Calculated properties

Within DFT (PBEsol), TlIn3Br4 (Cmmm, No. 65) is found to have a VRH shear modulus G of 6.45 GPa, a polycrystalline Young's modulus (Hill) of 17.55 GPa, an isotropic Poisson ratio (VRH) of 0.360, a longitudinal wave velocity of the polycrystalline aggregate of 2.377 km s⁻¹ and a S-wave velocity of the polycrystalline material of 1.111 km s⁻¹. Within rMS-RPBEl, CdAt2 (R-3m) (at 1.5 GPa) is found to have a theoretical Eg of 1.4 eV. Within PBEsol+SOC, Sc2Ru3Ir (R-3m, No. 166) is found to have a theoretical Eg of 0.0 eV. Li2YAlSeS3 (Pm, No. 6) was studied in DFT (PBEsol), where its ΔHf equals -1.5 eV atom⁻¹.